{"compound": "GeTi2O6", "space_group": "#21", "method": "PBE", "remark": "doubtful", "CBM effective mass [m₀]": 1.58}
{"compound": "Sc2InAlN4", "space_group": "#156", "method": "PBEsol", "CBM effective mass [m₀]": 0.25}